Al on Si's site next to interstitial H in ZrSiO4 in I41/amd (in its lowest form at each charge) was studied in HSEsol (remark: not checked against measurements), where its relaxation volume (charge 0) equals 5.3 Å³, its slope of the formation energy with tensile biaxial strain in the (001) plane (charge 0) equals -57 meV/%, its slope of the formation energy with tensile strain under uniaxial stress along [100] (charge 0, minimum over orientations) equals -58 meV/% and its slope of the formation energy with tensile strain under uniaxial stress along [100] (charge 0, maximum over orientations) equals 4 meV/%.
Within DD-r2SCAN, a substitutional Be impurity at the Ga site in zinc-blende gallium(III) antimonide (lowest-energy structure taken separately for each charge) (remark: not checked against measurements) is found to have a relaxation volume (charge -1, Fermi level at the valence band top) of -15.7 Å³, a relaxation volume (charge -1, Fermi level at the conduction band bottom) of -38.9 Å³, a slope of the formation energy with tensile biaxial strain in the (001) plane (charge -1, Fermi level at the valence band top) of 62 meV/% and a slope of the formation energy with tensile strain under uniaxial stress along [110] (charge -1, Fermi level at the valence band top) of 30 meV/%.
Within DFT-PBEsol, a Ta-vacancy complex in bcc wolfram (in the lowest-lying minimum on its diffusion path) (remark: this method missed its lab check) is found to have a relaxation volume of -3.9 Å³.
A substitutional Ga impurity at the In site paired with a vacancy on the In sublattice in bixbyite diindium trioxide (lowest-energy structure taken separately for each charge) was studied in DFT (r2SCAN) (remark: not checked against measurements), where its relaxation volume (charge 0) equals -6.7 Å³.
A substitutional Sb impurity at the In site in zinc-blende indium monophosphide (lowest-energy structure taken separately for each charge) was studied in DD-r2SCAN, where its relaxation volume (charge 0) equals 12.3 Å³, its slope of the formation energy with tensile biaxial strain in the (001) plane (charge 0) equals -49 meV/% and its slope of the formation energy with tensile strain under uniaxial stress along [110] (charge 0) equals -25 meV/%.
A substitutional O impurity at the C site paired with a vacancy on the Si sublattice in 3C-carborundum in F-43m (lowest-energy structure taken separately for each charge) was studied in hybrid DFT (HSE06) (remark: not checked against measurements), where its relaxation volume (charge -1, Fermi level at the valence band top) equals -0.5 Å³, its relaxation volume (charge -1, Fermi level at the conduction band bottom) equals -0.1 Å³, its slope of the formation energy with tensile biaxial strain in the (001) plane (charge -1, Fermi level at the valence band top, minimum over orientations) equals -24 meV/%, its slope of the formation energy with tensile biaxial strain in the (001) plane (charge -1, Fermi level at the valence band top, maximum over orientations) equals 27 meV/%, its slope of the formation energy with tensile strain under uniaxial stress along [110] (charge -1, Fermi level at the valence band top, minimum over orientations) equals -16 meV/% and its slope of the formation energy with tensile strain under uniaxial stress along [110] (charge -1, Fermi level at the valence band top, maximum over orientations) equals 44 meV/%.
C on O's site next to Hf on Si's site in α-quartz SiO2 in P3221 (in its lowest form at each charge) was studied in DFT (r2SCAN) (remark: the pair may not be bound; not checked against measurements), where its relaxation volume (charge 0) equals 30.1 Å³.
The V_N–C complex in Ta2N (tantalum heminitride) in P-31m (lowest-energy N site, C coordinated to 6 Ta) was studied in DFT (r2SCAN) (remark: rough, from a coarse k-mesh), where its relaxation volume equals 1.1 Å³.
A substitutional Sc impurity at the Al site in rhombohedral perovskite lanthanum aluminium oxide (lowest-energy structure taken separately for each charge) was studied in hybrid DFT (HSE06) (remark: rough, as the host's stress is far from linear; not checked against measurements), where its relaxation volume (charge 0) equals 12.6 Å³, its slope of the formation energy with tensile biaxial strain in the (001) plane (charge 0) equals -265 meV/% and its slope of the formation energy with tensile strain under uniaxial stress along [100] (charge 0) equals -58 meV/%.
Within DD-r2SCAN, a substitutional Mg impurity at the Ga site paired with a substitutional S impurity at the O site in monoclinic gallium sesquioxide (lowest-energy structure taken separately for each charge) (remark: not checked against measurements) is found to have a relaxation volume (charge +3, Fermi level at the valence band top) of 16.8 Å³, a relaxation volume (charge +3, Fermi level at the conduction band bottom) of 38.3 Å³, a slope of the formation energy with tensile biaxial strain in the (001) plane (charge +3, Fermi level at the valence band top) of -95 meV/% and a slope of the formation energy with tensile strain under uniaxial stress along [100] (charge +3, Fermi level at the valence band top) of 21 meV/%.
A substitutional Zr impurity at the Ge site paired with a vacancy on the Ge sublattice in tetragonal germanium(IV) oxide (in the lowest-lying minimum on its diffusion path) was studied in DFT-PBEsol (remark: a rival form or path lies close; not checked against measurements), where its relaxation volume (charge -4, Fermi level at the valence band top) equals 21.6 Å³ and its relaxation volume (charge -4, Fermi level at the conduction band bottom) equals -11.3 Å³.
Interstitial Hf in wurtzite BeO in P63mc (in the lowest form on its migration path) was studied in hybrid DFT (HSE06) (remark: a rival form or path lies close; not checked against measurements), where its relaxation volume (charge +2, Fermi level at the valence band top) equals 24.7 Å³ and its relaxation volume (charge +2, Fermi level at the conduction band bottom) equals 40.8 Å³.